DFT results

[LDA] WMo₂Cr(110) (P4/mmm, no. 123), 8.7 Å film: D(E) averaged from about 0.2 eV below to about 0.2 eV above EF = 1.014 states/eV per atom
[PBEsol] Cs2IrOCl5 (Cmcm), (001) surface, 4.3 Å film: largest local magnetic moment (spin contribution) = 0.727 Bohr magnetons
[mBEEF] ordered HgS₀.₅Te₀.₅(110) (I4̄2d, no. 122), 6.6 Å film: E_vac − E_CBM = 4.6 eV
[HSE12] Al₃PAs₂(100) (Cmc2₁, no. 36), 11.9 Å film: VBM depth below vacuum = 6.2 eV
[r2SCAN] ordered Hf₀.₆Ti₀.₄C (C2/m, no. 12), substitutional tantalum impurity at the titanium site, 1 in 6: D(E) averaged from about 0.4 eV below to about 0.4 eV above EF = 0.144 states/eV per atom
[PBEsol] TiCo₆Sn₆ (P6/mmm, no. 191): transverse elastic wave velocity in the polycrystal = 2.958 km/s, Debye temperature from elastic constants = 395.3 K
[r2SCAN] WIr₈(001) (I4/mmm, no. 139), 7.7 Å film: D(E) averaged from about 0.2 eV below to about 0.2 eV above EF = 1.222 states/eV per atom
[HSE06] WMoIrAg (Pmm2): D(E) averaged from about 0.4 eV below to about 0.4 eV above EF = 0.579 states/eV per atom
[LDA] CuSn₂ (Fm3̄m, no. 225): calculated band gap Eg = 0.0 eV
[PBEsol] Ba₂AgCuO₄ (P4/mmm, no. 123): bulk modulus K = 104 GPa
[BEEF-vdW] Ru₃Co₂Ni₂(101̄1) (R3̄m, no. 166), 8.9 Å film: magnetic moment = 0.7 μ_B/atom
[TASK] KCdAs (P4/nmm), (100) surface, 6.8 Å film: VBM depth below vacuum = 3.2 eV